DFT results

formula  space group  case  measured  method  remark  result
tetragonal Be2SSe  I-42d  under an applied pressure of 15 GPa  -  DFT (PBEsol)  -  calculated direct band gap 2.297 eV
tetragonal InLiO2  -  -  -  DFT (r2SCAN)  -  formation energy from the elements -1.99 eV atom⁻¹
trigonal SnIn2Rh2  P-3m1  (0001) in-plane biaxial strain of -1.5%  -  hybrid DFT (HSE06)  -  calculated E_g 0.00 eV
Y3Ir2Au  P4/mmm  -  -  DFT (LDA)  -  calculated E_g 0.00 eV
cubic InLiRb2F6  Fm-3m  -  -  HSE06+BSE  -  binding energy E_bind of the lowest momentum-direct exciton 2.077 eV; E_X (lowest bright state) 6.159 eV; BSE refractive index at 589 nm 1.562
tetragonal Pb2Ru  I4/mcm  under an applied pressure of 4.5 GPa  -  DFT (PBEsol)  without LO-TO splitting  highest optical phonon frequency at Γ 201 cm⁻¹
rhombohedral GaAcF6  R-3m  under an applied pressure of 12 GPa  -  r2SCAN50  -  calculated direct band gap 13.45 eV
rhombohedral SrBaS2O8  R-3  -  -  hybrid DFT (HSE06)  -  conduction-band effective mass 0.47 m0
orthorhombic Cu5Nb  Cmmm  -  -  r2SCAN+rVV10  -  DOS within ~0.2 eV of E_F 0.369 states/eV per atom
trigonal Bi2CaO6  P-31m  (0001) in-plane biaxial strain of -1%  -  MACE-MPA-0 (machine-learned potential)  -  atomic volume 15.3 A^3/atom
Ga3AlN4  Amm2  +3% uniaxial strain along [001]  Al0.25Ga0.75N (alloy): optical gap 4.2 eV (film, nanostructure, 10 K, approximate absorption edge, waveguide layer in GaN quantum dot heterostructure, photoluminescence excitation)  LMBJ  -  calculated E_g 3.22 eV
perovskite InLaO3  -  -  -  r2SCAN+D3(BJ)-ATM  doubtful: it includes the strain energy of another functional's geometry  formation energy from the elements -2.84 eV atom⁻¹